First-principles data

When MgO:Be (rock salt, 2 Be_Mg in 16 f.u.) (one quasi-random cell, (001) film at 0% biaxial strain, space group Cm, pseudocubic axes a ≤ b) is calculated with PBEsol on r2SCAN+rVV10 geometries (remark: not checked against measurements), the mean Be Born charge Z* parallel to a is 1.93 e, the average Born effective charge of Be along the b axis is 1.98 e, the mean Born effective charge Z*cc of Be is 1.93 e, the mean Mg Born charge Z* parallel to a is 1.97 e, the average Born effective charge of Mg along the b axis is 1.96 e and the mean Born effective charge Z*cc of Mg is 1.97 e.